Simulation summary

When P substituting for Te (site 3 of 3) in Ga4Te3Se in P-3m1 (1 in 18) is calculated with r2SCAN+rVV10 (remark: doubtful: it includes the strain energy of another functional's geometry), the energy of substitution is 0.78 eV.
When titanium-site vanadium in orthorhombic O4 Sn1 Ti1 in Cmmm, orthorhombic (1 of 4 replaced) is calculated with LDA, the energy of substitution is 2.54 eV.
We ran r2SCAN on niobium-site hafnium in orthorhombic Nb1 Pt2 Si3 in Pmc21, orthorhombic (1 of 4 replaced) and found that its energy of substitution is 0.28 eV.
When zinc-site cadmium in tetragonal Li2 Se4 Sn1 Zn1 in I-4, tetragonal (1 of 4 replaced) is calculated with PBE, the energy of substitution is 0.21 eV.